Crystal & Space group & System & Theory & Remark & Result \\
\hline
6H-SiC & - & Mg replacing Si (Mg$_\text{Si}$) (site 3 of 3), 1 in 24 & SCAN+rVV10 & doubtful: it includes the strain energy of another functional's geometry & energy of substitution 4.14 eV \\
HfWTi$_2$O$_8$ & P$\bar{4}$m2, tetragonal & - & TM & - & density of states within about 0.4 eV of the Fermi energy 0.231 states/eV per atom \\
CuAl2-type Ta$_2$Ni & - & As replacing Ni (As$_\text{Ni}$), 1 in 8 & r2SCAN+rVV10 & - & energy of substitution -1.14 eV \\
ScTiSi & P4/nmm & (001) surface, 21.5 Å film & vdW-DF-cx & - & surface energy 1.33 J m⁻² \\
(100)-oriented Rh$_8$Sn surface & I4/mmm, tetragonal & 8.1 Å film & HSE06 & - & density of states within about 0.2 eV of the Fermi energy 0.996 states/eV per atom \\
(100)-oriented NbPt$_2$ surface & Immm, orthorhombic & 5.6 Å film & r2SCAN+SOC & - & work function Φ 4.70 eV \\
(110)-oriented NbW$_2$Si$_6$ surface & I4/mmm, tetragonal & 9.1 Å film & r2SCAN & - & density of states within about 0.2 eV of the Fermi energy 0.493 states/eV per atom \\
Ga7Al3 & P-1 & Sn substituting for Ga (site 4 of 4), 1 in 28 & SevenNet-0 (machine-learned potential) & - & energy of substitution 0.24 eV \\
HfZr$_2$Ti$_4$N$_7$ & R3m, rhombohedral & Pb replacing Ti (Pb$_\text{Ti}$) (site 1 of 4), 8.33% Pb & MGGAC & - & density of states within about 0.4 eV of the Fermi energy 0.359 states/eV per atom \\
WSTe & R3m, rhombohedral & freestanding sheet, 4 layers & rVV10 & doubtful: the gap is so narrow that the bands may be inverted & harmonic mean of the directional hole effective masses 0.446 m_e \\
(100)-oriented La$_3$Pd surface & Pnma, orthorhombic & 3.6 Å film & r2SCAN & - & work function Φ 2.92 eV \\
(010)-oriented Ca$_2$NiC$_2$ surface & P$\bar{3}$m1, trigonal & 4.4 Å film & HSE06 & doubtful: it includes the strain energy of another functional's geometry & surface energy 0.54 J m⁻² \\